Calculated properties

Calculations on TiTaNb in P3m1 with DFT-HSE06 (remark: doubtful: it includes the strain energy of another functional's geometry) yield an energy of formation of 0.04 eV/atom.